Relaxed structures from a DFT study of Ge on Al's site in InAl3As4 (P-43m)

They can include metastable forms and reference structures, such as a clean host or a free molecule. Learned potentials proposed many of the starting structures, and made any amorphous part.

A periodic cell (Al17As24GeIn6, charge +1), relaxed in r2SCAN:
48
Lattice="-5.7807 -5.7807 5.7807 -5.7807 5.7807 5.7807 -5.7807 0 -11.5614" pbc="T T T"
As -7.276 1.5 -7.275
Al -8.673 -2.85 -5.791
In -11.535 0.019 -5.804
In -5.743 -0.01 -5.766
Al -8.67 2.932 -5.771
As -10.067 -4.28 -4.285
As -7.282 -1.502 -4.279
As -10.049 1.516 -4.286
Ge -11.566 -2.887 -2.892
Al -14.459 0.008 -2.86
Al -8.669 0.007 -2.919
Al -2.892 -0.008 -2.89
Al -11.563 2.893 -2.891
Al -5.793 2.886 -2.869
As -7.279 -4.271 -1.505
As -10.07 -1.497 -1.496
As -4.274 -1.51 -1.507
As -13.075 1.515 -1.495
As -7.299 1.487 -1.498
As -10.055 4.259 -1.501
Al -8.669 -2.923 0.009
In -11.588 0.016 0.022
In -5.778 -0.009 -0.003
In -0.036 -0.004 -0.015
Al -8.666 2.881 0.008
As -10.063 -4.269 1.525
As -13.074 -1.492 1.527
As -7.293 -1.51 1.492
As -10.048 1.494 1.507
As -4.285 1.51 1.507
As -7.29 4.271 1.508
Al -2.89 0.001 2.849
Al -5.776 -2.893 2.868
Al -14.455 0.001 2.93
Al -8.674 -0.019 2.891
Al -11.553 2.887 2.886
Al -5.793 2.888 2.896
As -7.285 -4.268 4.257
As -10.055 -1.511 4.289
As -4.27 -1.492 4.252
As -7.297 1.494 4.274
As -4.282 4.279 4.279
Al -8.678 -2.921 5.774
In -11.564 -0.008 5.786
Al -8.678 2.881 5.774
As -7.277 -1.493 7.275
As -10.047 1.49 7.281
As -7.288 4.262 7.28

A periodic cell (Al17As24GeIn6, charge -1), relaxed in r2SCAN:
48
Lattice="-5.7807 -5.7807 5.7807 -5.7807 5.7807 5.7807 -5.7807 0 -11.5614" pbc="T T T"
As -10.076 -1.552 -7.247
As -7.397 1.41 -7.227
Al -8.635 -2.923 -5.773
In -5.786 -0.008 -5.79
Al -8.711 2.857 -5.785
In -11.556 5.774 -5.779
As -9.955 -4.368 -4.332
As -7.271 -1.509 -4.263
As -10.072 1.49 -4.255
Ge -11.564 -2.87 -2.888
Al -5.777 -2.89 -2.879
Al -8.623 0.028 -2.87
Al -2.893 -0.003 -2.891
Al -11.565 2.889 -2.891
As -7.278 -4.283 -1.505
As -4.277 -1.503 -1.497
As -13.055 1.49 -1.524
As -7.246 1.547 -1.511
As -10.048 4.279 -1.521
As -9.9 -1.423 -1.42
Al -8.617 -2.869 0.023
In -11.538 -0.011 -0.014
In -5.795 0 0
Al -8.671 2.898 -0.012
As -10.036 -4.283 1.482
As -13.049 -1.545 1.462
As -1.515 -1.498 1.517
As -10.06 1.527 1.501
As -4.291 1.496 1.507
As -7.285 4.281 1.498
As -7.267 -1.485 1.553
Al -11.537 -2.886 2.843
Al -5.809 -2.89 2.936
Al -14.404 -0.032 2.863
Al -8.672 0.032 2.891
Al -2.944 -0.035 2.917
Al -5.79 2.889 2.882
As -10.073 -1.49 4.227
As -7.313 -4.283 4.298
As -7.286 1.524 4.285
As -4.291 4.267 4.261
Al -8.728 -2.872 5.762
In -11.549 -0.002 5.773
In -5.802 -0.017 5.793
Al -8.675 2.897 5.796
As -7.441 -1.427 7.205
As -10.099 1.542 7.292
Al -8.721 0.025 8.653

A periodic cell (Al17As24GeIn6, atomic moments summing to 0.5 μB), relaxed in r2SCAN with forces of up to 0.11 eV/Å left:
48
Lattice="-5.7807 -5.7807 5.7807 -5.7807 5.7807 5.7807 -5.7807 0 -11.5614" pbc="T T T"
As -10.055 -1.526 -7.284
As -7.322 1.456 -7.259
Al -8.647 -2.893 -5.79
In -5.757 -0.01 -5.773
Al -8.684 2.887 -5.786
As -10.004 -4.331 -4.316
As -7.275 -1.513 -4.274
As -10.056 1.497 -4.275
Ge -11.558 -2.893 -2.904
Al -8.649 0.006 -2.899
Al -2.888 -0.011 -2.889
Al -11.556 2.891 -2.898
As -7.279 -4.283 -1.506
As -10.002 -1.476 -1.472
As -4.276 -1.51 -1.503
As -13.06 1.499 -1.521
As -7.278 1.511 -1.511
As -10.048 4.268 -1.513
Al -8.646 -2.898 0.009
In -11.569 -0.005 0.001
In -5.787 -0.006 -0.003
Al -8.67 2.885 -0.005
As -10.04 -4.279 1.505
As -13.06 -1.531 1.495
As -7.284 -1.501 1.519
As -10.059 1.506 1.498
As -4.283 1.499 1.504
As -7.287 4.27 1.499
Al -11.551 -2.899 2.878
Al -5.79 -2.892 2.898
Al -14.425 -0.021 2.891
Al -8.674 0.008 2.887
Al -2.909 -0.017 2.88
Al -11.556 2.884 2.894
Al -5.79 2.881 2.882
As -7.295 -4.276 4.275
As -10.06 -1.503 4.255
As -7.288 1.505 4.277
As -4.281 4.263 4.261
Al -8.699 -2.898 5.767
In -11.553 -0.008 5.782
In -5.773 -0.005 5.769
Al -8.672 2.887 5.781
In -5.79 5.768 5.764
As -7.348 -1.469 7.243
As -10.066 1.516 7.287
As -7.287 4.27 7.285
Al -8.695 0.01 8.671

A periodic cell (Al17As24GeIn6, charge -1), relaxed in r2SCAN with forces of up to 0.15 eV/Å left:
48
Lattice="-5.7807 -5.7807 5.7807 -5.7807 5.7807 5.7807 -5.7807 0 -11.5614" pbc="T T T"
As -7.324 1.502 -7.294
Al -8.673 -2.862 -5.832
In -5.847 -0.038 -5.754
Al -8.687 2.913 -5.809
As -10.002 -4.325 -4.391
As -10.07 1.51 -4.328
As -13.026 -1.589 -4.175
As -7.315 -1.543 -4.246
Al -2.896 0.024 -2.889
Al -8.665 0.055 -2.929
Al -11.552 2.877 -2.907
Ge -10.687 -3.714 -2.074
As -7.277 -4.271 -1.507
As -4.286 -1.484 -1.51
As -9.996 -1.39 -1.468
As -13.091 1.514 -1.543
As -7.279 1.529 -1.521
As -10.075 4.269 -1.51
Al -8.672 -2.871 0.001
In -11.621 0.019 -0.008
In -5.802 0.01 -0.001
In -0.06 -0.004 -0.027
Al -8.683 2.898 -0.014
As -10.072 -4.284 1.499
As -13.059 -1.531 1.504
As -7.281 -1.497 1.521
As -1.525 -1.503 1.509
As -10.071 1.508 1.486
As -4.298 1.528 1.479
As -7.299 4.28 1.509
Al -11.535 -2.886 2.888
Al -5.777 -2.876 2.904
Al -14.447 -0.005 2.87
Al -8.675 0.022 2.885
Al -2.92 0.021 2.867
Al -11.553 2.883 2.899
Al -5.788 2.888 2.899
As -7.318 -4.237 4.28
As -10.056 -1.479 4.267
As -4.298 -1.461 4.274
As -7.297 1.511 4.285
Al -8.655 -2.796 5.824
In -5.887 -0.06 5.841
In -11.569 0 5.78
Al -8.69 2.902 5.772
As -10.079 1.526 7.272
Al -8.663 -0.024 8.583
As -10.078 -1.474 10.038

A periodic cell (Al35As48GeIn12, charge +1), relaxed in r2SCAN:
96
Lattice="5.7807 11.5614 5.7807 5.7807 5.7807 -11.5614 -5.7807 11.5614 -5.7807" pbc="T T T"
As 1.495 18.841 -15.843
Al 2.897 17.325 -14.418
As 1.506 15.822 -13.059
As 4.262 24.624 -13.073
In -0.006 11.569 -11.559
Al -2.886 14.451 -11.566
Al 2.9 14.445 -11.549
In 0.037 17.33 -11.54
Al 2.899 20.203 -11.545
As 4.292 10.074 -10.077
As -1.501 15.838 -10.065
As 4.279 15.842 -10.057
As 4.276 21.623 -10.066
As 1.513 13.06 -10.05
As 1.513 18.849 -10.036
As 7.291 24.626 -10.049
Al -0.004 8.674 -8.67
Ge 5.782 8.677 -8.674
Al 0.004 14.452 -8.663
Al 5.783 14.462 -8.669
Al 2.897 17.332 -8.659
Al 0.003 20.236 -8.66
Al 5.782 20.228 -8.671
Al 2.888 23.111 -8.668
Al 5.783 26.004 -8.671
Al 2.885 11.567 -8.64
As 4.288 7.284 -7.283
As 1.497 10.062 -7.28
As 7.27 10.069 -7.27
As -1.522 13.07 -7.288
As 4.266 13.088 -7.291
As 1.501 15.839 -7.277
As 7.284 15.843 -7.283
As 4.266 18.859 -7.289
As 1.503 21.618 -7.277
As 7.286 21.624 -7.277
As 4.269 24.63 -7.297
In -0.004 5.795 -5.789
Al -2.896 8.671 -5.776
Al 2.886 8.706 -5.769
In -0.002 11.581 -5.775
In 5.744 11.596 -5.759
Al 8.662 14.444 -5.788
Al -2.883 14.484 -5.791
Al 2.888 14.463 -5.769
In 11.523 17.332 -5.806
In 0.002 17.36 -5.784
In 5.774 17.352 -5.786
Al 2.889 20.235 -5.772
Al 8.662 20.204 -5.792
As 1.515 7.292 -4.283
As -1.511 10.068 -4.282
As 4.279 10.061 -4.265
As 1.512 13.072 -4.268
As 7.293 13.067 -4.269
As -1.498 15.84 -4.28
As 4.282 15.845 -4.276
As 10.058 15.823 -4.285
As 1.51 18.85 -4.267
As 7.288 18.851 -4.27
As 4.277 21.622 -4.273
Al 2.9 5.783 -2.898
Al 0.006 8.682 -2.893
Al 2.892 11.566 -2.881
Al 0.006 14.454 -2.889
Al 5.786 14.46 -2.89
Al 2.891 17.338 -2.888
Al 8.67 17.327 -2.923
Al -0.006 20.23 -2.894
Al 2.883 23.117 -2.891
As 1.506 4.282 -1.517
As -1.513 7.294 -1.519
As 4.267 7.295 -1.512
As 1.504 10.064 -1.502
As -1.51 13.074 -1.512
As 4.276 13.08 -1.51
As 1.504 15.837 -1.504
As 7.296 15.851 -1.501
As 4.265 18.861 -1.512
As 1.499 21.618 -1.499
In 0.035 5.817 -0.028
Al 2.895 8.681 -0.002
In 0.002 11.569 0.002
In 5.781 11.574 0
Al 2.893 14.455 -0.001
In 0.003 17.349 -0.005
As 1.511 7.302 1.51
As 4.28 10.061 1.5
As 1.51 13.073 1.506
As 7.294 13.075 1.506
As 4.283 15.841 1.496
Al 2.897 5.785 2.86
Al 2.884 11.552 2.88
Al 5.784 14.454 2.879
Al 2.894 17.331 2.887
As 4.265 13.075 4.253

A periodic cell (Al35As48GeIn12, charge -1), relaxed in r2SCAN:
96
Lattice="5.7807 11.5614 5.7807 5.7807 5.7807 -11.5614 -5.7807 11.5614 -5.7807" pbc="T T T"
Al 0.002 14.458 -14.448
As 4.255 13.059 -13.059
As 1.502 15.858 -13.07
In 0.009 11.566 -11.567
Al 2.881 14.453 -11.569
In -0.04 17.36 -11.575
Al 2.914 20.252 -11.555
In 5.773 23.131 -11.56
In 5.762 11.55 -11.542
As 4.173 10.111 -10.098
As 1.499 13.089 -10.063
As 4.283 15.83 -10.066
As 1.51 18.847 -10.071
As 7.289 24.628 -10.051
As -1.511 15.835 -10.049
As 7.294 18.835 -10.044
As 4.292 21.615 -10.039
Ge 5.786 8.611 -8.654
Al 0.003 8.664 -8.669
Al -2.873 11.552 -8.673
Al 2.856 11.566 -8.686
Al 5.782 14.439 -8.673
Al 0.004 14.461 -8.695
Al 2.889 17.331 -8.685
Al 0 20.223 -8.681
Al 5.782 20.224 -8.673
Al 2.891 23.116 -8.666
Al 8.668 23.11 -8.67
As 1.497 10.052 -7.278
As -1.475 13.073 -7.335
As 4.267 13.057 -7.298
As 1.509 15.832 -7.294
As 7.282 15.826 -7.279
As 4.271 18.839 -7.3
As 10.05 18.846 -7.278
As 1.5 21.612 -7.285
As 7.27 21.605 -7.303
As 4.269 24.635 -7.287
As 4.095 7.214 -7.205
As 7.404 10.137 -7.241
Al 2.885 2.883 -5.769
In 0.003 5.782 -5.775
In -5.748 11.575 -5.772
In -0.018 11.56 -5.787
In 5.803 11.558 -5.795
Al -2.836 14.426 -5.813
Al 2.889 14.436 -5.786
Al 8.683 14.457 -5.766
In 0.01 17.339 -5.783
In 5.776 17.338 -5.778
Al 2.898 20.224 -5.788
Al 8.648 20.241 -5.783
Al 2.832 8.641 -5.741
As -4.118 13.003 -4.361
As -1.473 10.014 -4.279
As 4.278 10.045 -4.295
As 1.507 13.053 -4.274
As 7.29 13.07 -4.263
As -1.494 15.836 -4.281
As 4.272 15.82 -4.279
As 10.061 15.856 -4.267
As 1.522 18.844 -4.277
As 7.282 18.837 -4.271
As 4.286 21.611 -4.288
As 1.477 7.269 -4.225
Al 0.001 2.883 -2.878
Al 2.881 5.76 -2.881
Al -0.015 8.64 -2.866
Al -2.847 11.528 -2.917
Al 2.884 11.528 -2.897
Al 0.003 14.444 -2.893
Al 5.759 14.42 -2.884
Al 2.89 17.323 -2.889
Al 8.614 17.296 -2.859
Al -2.84 17.363 -2.872
Al 0.037 20.245 -2.893
As 1.504 4.263 -1.486
As 4.273 7.28 -1.512
As 1.501 10.036 -1.499
As 4.245 13.049 -1.511
As -1.507 13.066 -1.512
As 1.498 15.831 -1.496
As 7.239 15.786 -1.491
As 4.271 18.838 -1.515
As -1.475 18.894 -1.51
As 1.524 21.617 -1.511
Al 2.894 8.659 0.005
In 0.004 11.563 -0.006
In 5.778 11.565 -0.003
Al 2.886 14.442 0.008
Al 2.896 20.222 0
As 1.518 7.274 1.513
As 4.288 10.049 1.504
As 7.285 13.056 1.516
As 4.278 15.829 1.506
Al 2.9 11.544 2.901

A periodic cell (Al35As48GeIn12, atomic moments summing to 0.5 μB), relaxed in r2SCAN:
96
Lattice="5.7807 11.5614 5.7807 5.7807 5.7807 -11.5614 -5.7807 11.5614 -5.7807" pbc="T T T"
Al 0.004 14.45 -14.451
As 4.266 13.069 -13.072
As 1.507 15.837 -13.065
In 0.004 11.568 -11.562
Al -2.889 14.448 -11.558
Al 2.891 14.447 -11.561
In 0 17.342 -11.559
Al 2.903 20.226 -11.554
As 4.231 10.1 -10.094
As 1.507 13.076 -10.054
As -1.505 15.836 -10.056
As 4.281 15.834 -10.064
As 1.513 18.845 -10.054
As 4.282 21.616 -10.055
Ge 5.783 8.645 -8.674
Al 2.871 11.566 -8.668
Al 5.782 14.449 -8.673
Al 0.003 14.455 -8.68
Al 2.892 17.328 -8.673
Al 0.004 20.228 -8.671
Al 5.783 20.226 -8.674
Al 2.891 23.115 -8.669
As 1.501 10.053 -7.284
As 7.332 10.1 -7.257
As -1.495 13.068 -7.313
As 4.266 13.07 -7.298
As 1.505 15.831 -7.286
As 7.284 15.832 -7.283
As 4.268 18.848 -7.298
As 1.504 21.614 -7.282
As 7.279 21.615 -7.292
As 4.27 24.632 -7.293
As 4.197 7.252 -7.242
In 0.002 5.787 -5.781
Al -2.887 8.667 -5.779
Al 2.863 8.671 -5.757
In -0.006 11.565 -5.783
In 5.774 11.572 -5.779
Al 2.89 14.447 -5.779
Al 8.674 14.448 -5.778
Al -2.856 14.45 -5.804
In 0.003 17.343 -5.785
In 5.778 17.345 -5.782
Al 2.894 20.227 -5.781
Al 8.657 20.227 -5.788
As 1.502 7.277 -4.256
As -1.488 10.04 -4.28
As 4.282 10.05 -4.281
As -4.195 13.029 -4.326
As 1.511 13.061 -4.273
As 7.29 13.068 -4.268
As -1.497 15.833 -4.278
As 4.279 15.831 -4.279
As 10.061 15.836 -4.278
As 1.514 18.842 -4.276
As 7.291 18.845 -4.269
As 4.282 21.615 -4.283
Al 2.889 5.768 -2.887
Al 0.001 8.659 -2.885
Al -2.866 11.535 -2.892
Al 2.888 11.545 -2.892
Al 0.007 14.447 -2.892
Al 5.774 14.441 -2.886
Al 2.892 17.33 -2.891
Al 8.651 17.314 -2.89
Al -2.864 17.351 -2.895
Al 0.015 20.235 -2.898
Al 5.781 20.229 -2.891
Al 2.897 23.112 -2.892
As 1.504 4.267 -1.501
As 4.269 7.286 -1.514
As 1.503 10.048 -1.503
As -1.51 13.069 -1.516
As 4.26 13.062 -1.513
As 1.504 15.834 -1.501
As 7.272 15.82 -1.498
As 4.268 18.848 -1.514
As -1.497 18.867 -1.515
As 1.511 21.614 -1.506
In 0.007 5.791 -0.008
Al 2.891 8.666 0
In 0.003 11.563 -0.004
In 5.781 11.568 -0.001
Al 2.89 14.446 0.003
In -0.001 17.348 -0.003
As 1.512 7.283 1.512
As 4.282 10.051 1.498
As 1.512 13.06 1.511
As 7.294 13.064 1.512
As 4.281 15.835 1.5
As 1.512 18.846 1.509
Al 2.895 11.548 2.891
Al 5.782 14.448 2.888
Al 2.893 17.332 2.89
As 4.269 13.07 4.27
In 5.783 11.561 5.773

A periodic cell (Al17As24GeIn6, charge -1), relaxed in r2SCAN with forces of up to 0.15 eV/Å left:
48
Lattice="-5.7807 -5.7807 5.7807 -5.7807 5.7807 5.7807 -5.7807 0 -11.5614" pbc="T T T"
Al -8.69 -0.024 -8.635
As -7.357 1.442 -7.158
In -11.517 0.005 -5.764
In -11.51 5.732 -5.796
Al -8.668 -2.883 -5.739
In -5.735 -0.016 -5.746
Al -8.686 2.905 -5.713
As -10.029 -4.294 -4.253
As -13.061 4.255 -4.261
As -7.277 -1.487 -4.248
As -10.049 1.494 -4.222
Ge -12.448 -3.734 -3.696
Al -2.899 0.005 -2.874
Al -11.589 2.86 -2.863
Al -5.804 2.887 -2.889
Al -14.475 0.033 -2.839
Al -8.695 -0.045 -2.788
As -10.112 -1.61 -1.592
As -7.281 -4.269 -1.463
As -4.278 -1.519 -1.494
As -7.281 1.507 -1.477
As -10.051 4.255 -1.494
As -13.07 1.494 -1.44
In -11.469 -0.072 -0.05
Al -8.706 -2.814 -0.025
In -5.785 -0.013 0.015
Al -8.666 2.884 0.026
As -10.041 -4.255 1.521
As -13.057 -1.473 1.52
As -7.299 -1.494 1.525
As -10.062 1.496 1.512
As -4.296 1.495 1.524
As -7.289 4.285 1.522
Al -5.824 -2.902 2.906
Al -14.438 0.002 2.93
Al -8.683 0.003 2.908
Al -11.573 2.873 2.896
Al -5.808 2.868 2.896
As -7.287 -4.298 4.296
As -4.3 -1.55 4.29
As -10.077 -1.516 4.271
As -7.288 1.49 4.307
As -4.264 4.22 4.261
Al -8.687 -2.884 5.793
In -11.552 -0.003 5.792
Al -8.674 2.88 5.807
As -7.356 -1.408 7.259
As -10.077 1.513 7.317

A periodic cell (Al17As24GeIn6, charge +1), relaxed in HSE06:
48
Lattice="-5.7807 -5.7807 5.7807 -5.7807 5.7807 5.7807 -5.7807 0 -11.5614" pbc="T T T"
As -7.273 1.508 -7.278
Al -8.67 -2.852 -5.793
In -11.536 0.012 -5.804
In -5.748 -0.012 -5.77
Al -8.675 2.929 -5.766
As -10.072 -4.274 -4.284
As -13.051 -1.5 -4.277
As -7.284 -1.499 -4.28
As -10.056 1.509 -4.285
Ge -11.563 -2.89 -2.89
Al -14.46 0.011 -2.864
Al -8.666 0.011 -2.917
Al -2.892 -0.005 -2.889
Al -11.563 2.895 -2.891
Al -5.789 2.886 -2.873
As -7.281 -4.275 -1.5
As -10.074 -1.5 -1.503
As -4.273 -1.511 -1.508
As -13.072 1.51 -1.495
As -7.296 1.492 -1.497
As -10.055 4.263 -1.5
Al -8.668 -2.919 0.01
In -11.587 0.013 0.019
In -5.778 -0.012 -0.009
In -0.033 -0.013 -0.016
Al -8.67 2.881 0.01
As -10.063 -4.274 1.517
As -13.074 -1.491 1.524
As -7.291 -1.506 1.493
As -10.056 1.494 1.507
As -4.285 1.506 1.501
As -7.29 4.273 1.508
Al -5.779 -2.894 2.873
Al -14.455 0.003 2.928
Al -8.673 -0.013 2.89
Al -2.891 0.003 2.853
Al -11.558 2.888 2.889
Al -5.79 2.888 2.892
As -7.282 -4.273 4.266
As -10.054 -1.509 4.287
As -4.27 -1.494 4.256
As -7.292 1.494 4.277
As -4.278 4.278 4.279
Al -8.678 -2.919 5.773
In -11.564 -0.011 5.786
Al -8.675 2.882 5.775
As -10.051 1.493 7.28
As -7.288 4.267 7.281

A periodic cell (Al17As24GeIn6, charge -1), relaxed in HSE06:
48
Lattice="-5.7807 -5.7807 5.7807 -5.7807 5.7807 5.7807 -5.7807 0 -11.5614" pbc="T T T"
As -7.298 -1.497 -10.042
As -10.074 -1.56 -7.245
As -7.392 1.408 -7.232
Al -8.635 -2.929 -5.769
In -5.784 -0.009 -5.787
Al -8.709 2.852 -5.788
As -9.962 -4.369 -4.327
As -7.268 -1.515 -4.261
As -10.07 1.494 -4.251
Ge -11.565 -2.864 -2.888
Al -5.777 -2.892 -2.874
Al -8.622 0.026 -2.873
Al -2.892 -0.003 -2.89
Al -11.564 2.892 -2.891
As -7.279 -4.286 -1.503
As -4.279 -1.499 -1.493
As -13.056 1.495 -1.53
As -7.25 1.548 -1.516
As -10.045 4.281 -1.522
As -9.902 -1.421 -1.418
Al -8.615 -2.867 0.023
In -11.545 -0.009 -0.014
In -5.8 0.002 0.002
Al -8.672 2.897 -0.011
As -10.03 -4.283 1.482
As -13.049 -1.554 1.464
As -10.067 1.527 1.498
As -4.289 1.494 1.507
As -7.285 4.284 1.493
As -7.271 -1.486 1.558
Al -11.535 -2.889 2.843
Al -5.809 -2.891 2.936
Al -14.401 -0.033 2.858
Al -8.671 0.04 2.89
Al -2.947 -0.036 2.921
Al -5.792 2.889 2.876
As -10.07 -1.489 4.22
As -7.317 -4.28 4.299
As -7.28 1.526 4.286
As -4.293 4.26 4.26
Al -8.731 -2.869 5.762
In -11.542 -0.001 5.774
In -5.796 -0.013 5.792
Al -8.673 2.898 5.795
In -5.778 5.771 5.78
As -7.442 -1.423 7.201
As -10.094 1.546 7.297
Al -8.723 0.024 8.654

A periodic cell (Al17As24GeIn6, net moment 1 μB), relaxed in HSE06:
48
Lattice="-5.7807 -5.7807 5.7807 -5.7807 5.7807 5.7807 -5.7807 0 -11.5614" pbc="T T T"
As -10.063 -1.522 -7.277
As -7.331 1.456 -7.25
Al -8.654 -2.891 -5.784
In -5.77 -0.011 -5.775
Al -8.689 2.889 -5.777
As -10.012 -4.325 -4.311
As -7.281 -1.51 -4.269
As -10.063 1.502 -4.268
Ge -11.565 -2.885 -2.892
Al -5.779 -2.892 -2.881
Al -8.649 0.016 -2.893
Al -2.892 -0.003 -2.89
Al -11.565 2.893 -2.892
As -7.283 -4.279 -1.5
As -9.996 -1.464 -1.463
As -4.274 -1.506 -1.5
As -13.062 1.501 -1.511
As -7.274 1.517 -1.505
As -10.051 4.273 -1.511
Al -8.647 -2.889 0.015
In -11.565 0.002 0.005
In -5.787 -0.005 -0.003
Al -8.672 2.889 -0.001
As -10.048 -4.277 1.5
As -13.061 -1.52 1.494
As -7.28 -1.496 1.524
As -1.51 -1.502 1.507
As -10.06 1.512 1.505
As -4.284 1.5 1.502
As -7.288 4.278 1.501
Al -11.555 -2.892 2.877
Al -5.793 -2.893 2.904
Al -14.429 -0.014 2.892
Al -8.673 0.012 2.891
Al -2.915 -0.014 2.888
Al -5.788 2.887 2.883
As -7.298 -4.277 4.283
As -10.063 -1.5 4.257
As -7.287 1.51 4.279
As -4.282 4.267 4.268
Al -8.699 -2.89 5.77
In -11.556 -0.006 5.779
In -5.777 0 5.774
Al -8.673 2.889 5.786
In -5.791 5.77 5.769
As -7.35 -1.461 7.245
As -10.073 1.516 7.287
Al -8.698 0.016 8.674

A periodic cell (Al17As24GeIn6, charge +1), relaxed in DD-RSH-CAM:
48
Lattice="-5.7807 -5.7807 5.7807 -5.7807 5.7807 5.7807 -5.7807 0 -11.5614" pbc="T T T"
As -7.276 1.5 -7.275
Al -8.673 -2.85 -5.791
In -11.535 0.019 -5.804
In -5.743 -0.01 -5.766
Al -8.67 2.932 -5.771
As -10.067 -4.28 -4.285
As -7.282 -1.502 -4.279
As -10.049 1.516 -4.286
Ge -11.566 -2.887 -2.892
Al -14.459 0.008 -2.86
Al -8.669 0.007 -2.919
Al -2.892 -0.008 -2.89
Al -11.563 2.893 -2.891
Al -5.793 2.886 -2.869
As -7.279 -4.271 -1.505
As -10.07 -1.497 -1.496
As -4.274 -1.51 -1.507
As -13.075 1.515 -1.495
As -7.299 1.487 -1.498
As -10.055 4.259 -1.501
Al -8.669 -2.923 0.009
In -11.588 0.016 0.022
In -5.778 -0.009 -0.003
In -0.036 -0.004 -0.015
Al -8.666 2.881 0.008
As -10.063 -4.269 1.525
As -13.074 -1.492 1.527
As -7.293 -1.51 1.492
As -10.048 1.494 1.507
As -4.285 1.51 1.507
As -7.29 4.271 1.508
Al -2.89 0.001 2.849
Al -5.776 -2.893 2.868
Al -14.455 0.001 2.93
Al -8.674 -0.019 2.891
Al -11.553 2.887 2.886
Al -5.793 2.888 2.896
As -7.285 -4.268 4.257
As -10.055 -1.511 4.289
As -4.27 -1.492 4.252
As -7.297 1.494 4.274
As -4.282 4.279 4.279
Al -8.678 -2.921 5.774
In -11.564 -0.008 5.786
Al -8.678 2.881 5.774
As -7.277 -1.493 7.275
As -10.047 1.49 7.281
As -7.288 4.262 7.28

A periodic cell (Al17As24GeIn6, charge -1), relaxed in DD-RSH-CAM:
48
Lattice="-5.7807 -5.7807 5.7807 -5.7807 5.7807 5.7807 -5.7807 0 -11.5614" pbc="T T T"
As -10.076 -1.552 -7.247
As -7.397 1.41 -7.227
Al -8.635 -2.923 -5.773
In -5.786 -0.008 -5.79
Al -8.711 2.857 -5.785
In -11.556 5.774 -5.779
As -9.955 -4.368 -4.332
As -7.271 -1.509 -4.263
As -10.072 1.49 -4.255
Ge -11.564 -2.87 -2.888
Al -5.777 -2.89 -2.879
Al -8.623 0.028 -2.87
Al -2.893 -0.003 -2.891
Al -11.565 2.889 -2.891
As -7.278 -4.283 -1.505
As -4.277 -1.503 -1.497
As -13.055 1.49 -1.524
As -7.246 1.547 -1.511
As -10.048 4.279 -1.521
As -9.9 -1.423 -1.42
Al -8.617 -2.869 0.023
In -11.538 -0.011 -0.014
In -5.795 0 0
Al -8.671 2.898 -0.012
As -10.036 -4.283 1.482
As -13.049 -1.545 1.462
As -1.515 -1.498 1.517
As -10.06 1.527 1.501
As -4.291 1.496 1.507
As -7.285 4.281 1.498
As -7.267 -1.485 1.553
Al -11.537 -2.886 2.843
Al -5.809 -2.89 2.936
Al -14.404 -0.032 2.863
Al -8.672 0.032 2.891
Al -2.944 -0.035 2.917
Al -5.79 2.889 2.882
As -10.073 -1.49 4.227
As -7.313 -4.283 4.298
As -7.286 1.524 4.285
As -4.291 4.267 4.261
Al -8.728 -2.872 5.762
In -11.549 -0.002 5.773
In -5.802 -0.017 5.793
Al -8.675 2.897 5.796
As -7.441 -1.427 7.205
As -10.099 1.542 7.292
Al -8.721 0.025 8.653

A periodic cell (Al17As24GeIn6, net moment 1 μB), relaxed in DD-RSH-CAM with forces of up to 0.11 eV/Å left:
48
Lattice="-5.7807 -5.7807 5.7807 -5.7807 5.7807 5.7807 -5.7807 0 -11.5614" pbc="T T T"
As -10.058 -1.525 -7.279
As -7.335 1.457 -7.254
Al -8.648 -2.889 -5.781
In -11.553 0.001 -5.786
In -5.756 -0.009 -5.77
Al -8.693 2.893 -5.78
As -10.01 -4.326 -4.311
As -7.275 -1.505 -4.271
As -10.059 1.502 -4.268
Ge -11.563 -2.888 -2.891
Al -5.779 -2.891 -2.885
Al -8.649 0.014 -2.892
Al -2.893 -0.006 -2.891
Al -11.562 2.892 -2.891
As -7.28 -4.279 -1.505
As -9.997 -1.467 -1.46
As -4.278 -1.506 -1.503
As -13.063 1.502 -1.514
As -7.277 1.518 -1.506
As -10.055 4.272 -1.51
Al -8.647 -2.898 0.017
In -11.568 0.006 0.009
In -5.786 -0.002 -0.002
In -0.019 -0.009 -0.01
Al -8.674 2.893 -0.004
As -10.048 -4.276 1.507
As -13.064 -1.523 1.497
As -7.284 -1.496 1.52
As -1.51 -1.509 1.51
As -10.058 1.513 1.504
As -4.287 1.504 1.506
As -7.289 4.275 1.502
Al -11.554 -2.89 2.882
Al -5.791 -2.89 2.899
Al -14.431 -0.018 2.898
Al -8.672 0.013 2.891
Al -2.916 -0.016 2.882
Al -5.791 2.889 2.886
As -7.297 -4.275 4.274
As -10.061 -1.497 4.258
As -7.286 1.509 4.281
As -4.288 4.273 4.268
Al -8.701 -2.898 5.765
In -11.558 -0.004 5.783
Al -8.673 2.892 5.782
As -7.35 -1.468 7.243
As -10.067 1.518 7.287
Al -8.697 0.014 8.675
